MoC (molybdenum monocarbide) [P-6m2], Ru_i
functional: r2SCAN
remark: not checked against measurements
impurity formation energy of Ru with μ_Ru = E_bulk(Ru): 9.06 eV

W (tungsten) [Im-3m], Ti_W
functional: RPBE on r2SCAN geometries
remark: not checked against measurements
impurity formation energy of Ti with μ_Ti = E_bulk(Ti): -0.75 eV

amorphous Pd80Si20 with one added Cu atom, geometry-optimized from the largest cavities, site average
functional: RPBE on r2SCAN geometries
remark: not checked against measurements; a learned potential made the glass
E_sol vs. bulk Cu: 0.34 eV

Cu [Fm-3m], B trapped at a vacancy, B next to 12 Cu, including the vacancy's formation, B taken from α-rhombohedral B
functional: r2SCAN+rVV10 on rescaled r2SCAN geometries
remark: not checked against measurements
dissolution energy neglecting zero-point vibrations: 1.75 eV

CuAl2 (copper dialuminide) [I4/mcm], Ti_Cu, chemical-potential range limited by precipitation of the pure elements or by vacancies forming spontaneously, without other compounds as competing phases
functional: RPBE on r2SCAN geometries
remark: not checked against measurements
E_sol(Ti), Cu-rich, μ_Ti = E_bulk(Ti): 1.10 eV
E_sol(Ti), Al-rich, μ_Ti = E_bulk(Ti): 0.64 eV

TiSi2 (titanium disilicide) [Fddd], Pd_Si, chemical-potential range limited by precipitation of the pure elements or by vacancies forming spontaneously, without other compounds as competing phases
functional: r2SCAN
remark: not checked against measurements
E_sol(Pd), Ti-rich, μ_Pd = E_bulk(Pd): 0.36 eV
E_sol(Pd), Si-rich, μ_Pd = E_bulk(Pd): 1.15 eV

an extra Zn atom in amorphous Ta2O5, charge +2, Fermi level at mid-gap, mean over cells' lowest sites
functional: HSE06 on r2SCAN geometries
remark: not checked against measurements; a learned potential made the glass
solution energy relative to an isolated Zn atom: -3.33 eV

amorphous Ta4N5 with one added Rh atom, geometry-optimized from the largest cavities, site average
functional: r2SCAN
remark: not checked against measurements; a learned potential made the glass; the glass settled further at some sites
E_sol vs. bulk Rh: 0.27 eV

an extra Ru atom in amorphous Y2Si2O7, charge 0, mean over cells' lowest sites
functional: r2SCAN+rVV10 on r2SCAN geometries
remark: not checked against measurements; a learned potential made the glass
E_sol vs. bulk Ru: 3.81 eV
solution energy relative to an isolated Ru atom: -2.86 eV

an extra Co atom in amorphous HfO2, charge -1, Fermi level at mid-gap, mean over cells' lowest sites
functional: DD-PBE0 on r2SCAN geometries
remark: not checked against measurements; a learned potential made the glass; the glass settled further in some cells
solution energy relative to an isolated Co atom: 0.32 eV

amorphous Cu50Zr50 with one added Al atom, geometry-optimized from the largest cavities, site average
functional: PBEsol on r2SCAN geometries
remark: not checked against measurements; a learned potential made the glass
E_sol vs. bulk Al: -0.19 eV

an extra Au atom in amorphous Pd78Cu6Si16, relaxed from the largest voids, mean over sites
functional: PBEsol on r2SCAN geometries
remark: not checked against measurements; a learned potential made the glass
E_sol vs. bulk Au: 0.55 eV